DFT results

1. gas-phase reaction Zn(guan)2 → Zn(guan) + guan, guan: N,N'-diisopropyl-2-dimethylamidoguanidinato: a collision-limit estimate on ωB97M-V//PBE0-D3(BJ) (remark: not checked against measurements) log10 of an upper bound on the high-pressure rate constant in s⁻¹ (200 °C) -20.5, log10 of an upper bound on the high-pressure rate constant in s⁻¹ (300 °C) -13.1, log10 of an upper bound on the high-pressure rate constant in s⁻¹ (400 °C) -7.9